First-principles data

ordered GaAs0.75P0.25 in P-43m / SevenNet-0 (machine-learned potential) / incompressibility 64 GPa